cubic Sc2O3 (Ia-3), As substituting for Sc (AsSc), lattice site of multiplicity 8 and Wyckoff letter a, bonded to 6 O, bond lengths averaging 2.12 Å
functional: r²SCAN
As–O nearest-neighbour bond length for charge +2: 1.87 Å
displacement of As from the lattice site in charge state +2: 0.01 Å
As–O nearest-neighbour bond length for charge 0: 1.98 Å
displacement of As from the lattice site in charge state 0: 0.14 Å

MoP (P-6m2), free-standing [0001] nanowire (d = 0.96 nm), 16-atom Mo8P8 repeat unit
functional: RPBE on rescaled r2SCAN geometries
remark: functionals differ widely on its moments
maximum magnetic moment per atomic site: 0.66 Bohr magnetons
algebraically smallest magnetic moment on any atom (largest moment defined as positive): -0.59 Bohr magnetons
sum of local magnetic moments per 16-atom cell: 0.12 Bohr magnetons

polar orthorhombic (Pca21) ZrO2 with Lu on 3.12% of the cation sites and Ta on 3.12% of the cation sites, stress-free, one quasi-random Zr30LuTaO64 cell, single domain, axis 1 the long one and 3 along the polarization as counted from fluorite
functional: LDA
remark: not checked against measurements
elastic stiffness C44: 87 GPa
elastic stiffness C55: 93 GPa
elastic stiffness C66: 130 GPa

Si2H6 adsorbed on Mo(110) with an O precoverage of 10.7 nm⁻², simulation cell of 1.12 nm² in the surface plane
functional: r2SCAN+rVV10//rev-vdW-DF2
remark: the same calculation in rev-vdW-DF2 missed its lab check on clean surfaces; the layer rearranges into a higher form than its reference, and a lower one may exist; an adsorbate has partly split; an adsorbed state may be short-lived; it may split as it lands; the layer has a lower arrangement that the search missed
energy of adsorption (negative = exothermic): -1.32 eV

RuI(a) → Ru(a) + I(a) dissociation step on the Ru(0001) facet
functional: harmonic transition-state theory on rev-vdW-DF2
remark: this method missed its lab check on barriers; an earlier saddle may be higher
common logarithm of the rate constant of the back reaction in s⁻¹ per site, at 300 °C and unit coverages: 7.8

gaseous TeCl(NHMe)⁺, doublet, cation of: chloro(methylamido)tellurium
functional: ωB97X-D3(BJ)
Te partial atomic charge (Hirshfeld): 0.71 e
Cl partial atomic charge (Hirshfeld): 0.05 e
Hirshfeld charge on the methylamido ligand: 0.24 e
Te Hirshfeld spin population: 0.55
Cl Hirshfeld spin population: 0.07
Hirshfeld spin population on the methylamido ligand: 0.38

amorphous InGaZnO4 with a surface OH density of 6.9 nm⁻², surface Ga atom (bonded to 3 O, and to N of the adsorbate; 1.0 Å below the adsorbate-free surface's top heavy atom) beside reacted Zr(NMe2)4 (turned into C8H25N4Zr (with H from the slab, on Ga and O)), areal coverage of 0.86 per square nanometer
functional: HSE06 ΔSCF on r2SCAN+rVV10 geometries
remark: its lab check passed, but had no case like this; one small patch, and a learned potential made the glass; the surface is metastable, as it has a lower form; its calibration, in a metal, may not carry over; other products may be lower
Ga 2p3/2 core-level binding energy (CLBE, from the surface's pre-adsorption vacuum level, aligned to one measured peak): 1122.05 eV

polar orthorhombic (Pca21) HfO2 with In on 3.12% of the cation sites and Nb on 3.12% of the cation sites, zero external stress, single Hf30InNbO64 SQS cell, lowest-lying free (unconstrained) switching path found, 32-f.u. cell
functional: GGA-PBEsol
remark: not checked against measurements
barrier height for polarization switching: 59.0 meV per formula unit

gaseous IrOI, name: iodooxoiridium
functional: ωB97M-V without VV10//ωB97X-D3(BJ)
remark: a ground state's spin is unsure; spin-contaminated
total dipole moment: 1.47 D

amorphous SiO2 with 4.1 OH per nm², reaction O-H* + O-MoOCl3* → (O)2MoOCl2* + HCl (later ligand exchange; following O-H* + MoOCl4 → O-MoOCl3* + HCl; the grafted Mo is bonded to one O and one OH of the surface), 1.45 nm² cell
functional: ωB97M-V//r2SCAN+rVV10 with a CCSD(T) cluster correction
remark: r2SCAN+rVV10 missed its lab check on barriers; one patch of a glass that a learned potential made
activation energy Ea: 1.22 eV
activation energy of the reverse reaction starting from the adsorbed products: 0.86 eV

Ti adatom defect on a suspended 1T-PtS2 monolayer
functional: rev-vdW-DF2
remark: the same atoms are lower as another defect; one charge is never the lowest in HSE06 (negative U); such values missed their lab check
trap level Et − Ev (+/0): 0.15 eV
trap depth Ec − Et (+/0): 1.61 eV
position of the +1/0 defect transition level relative to E_vac: -6.41 eV

aqueous Si-Si bond oxidation reaction SiH(SiH3)2-SiH3 + H2O2 (cluster model of silicon), reactants plus 3 explicit H2O, etchant conc. 1 M, multistep oxidative route
functional: PBE0-D3(BJ)/SMD//B3LYP-D4
remark: this method missed its lab check
Gibbs free energy barrier at 25 °C (largest rise from the reactants or any preceding minimum): 118.8 kJ/mol
base-10 logarithm of the per-bond Eyring rate in s⁻¹ at 25 °C and an etchant concentration of 1 mol L⁻¹: -8.0

elementary step Mo(HI)(NH)* → Mo(NH)* + HI* on the Mo/N termination of β-Mo2N(001)
functional: harmonic transition-state theory on optB88-vdW//rev-vdW-DF2
remark: the same calculation in rev-vdW-DF2 missed its lab check on barriers
log10 of the forward rate coefficient in s⁻¹ at 200 °C: 9.2
log10 of the forward rate coefficient in s⁻¹ at 300 °C: 9.9
log10 of the forward rate coefficient in s⁻¹ at 400 °C: 10.3

the reaction CH3I* → CH3* + I* on Si-terminated PtSi(011) (axes b < a < c)
functional: optB88-vdW//rev-vdW-DF2
remark: the same calculation in rev-vdW-DF2 missed its lab check
activation barrier relative to the adsorbed reactant: 0.40 eV
transition-state energy relative to the gas-phase reactant: -0.17 eV

gas-phase reaction Ir(mmp)3 → Ir(mmp)2 + mmp, mmp: 1-methoxy-2-methyl-2-propoxo
functional: PBE0-D3(BJ)
minimum Ir-O distance to the leaving ligand in the reactant: 2.041 Å
longest iridium-oxygen distance to the departing ligand in the reactant: 2.137 Å
total Wiberg-Mayer bond order to the dissociating ligand: 0.73
Bader fragment charge of the leaving ligand before dissociation: -0.55 e
electronic dissociation energy with fragments kept at their geometries in the reactant: 469 kJ/mol

polar Pca2₁ phase of HfO2 with 6.25 cat.% In and compensating vacancies on 1.56% of O sites, (001) thin film under 0% epitaxial strain, equal biaxial, one Hf30In2O63 SQS supercell, single-domain, Cartesian 1 along the longest lattice vector of the polar cell, 3 along +P with fluorite as the zero of polarization
functional: LDA
remark: not checked against measurements
piezoelectric coefficient e33: -1.26 C/m2
piezoelectric coefficient e31: -1.12 C/m2
piezoelectric coefficient e32: -1.17 C/m2
piezoelectric coefficient e15: -0.07 C/m2
piezoelectric coefficient e24: 0.67 C/m2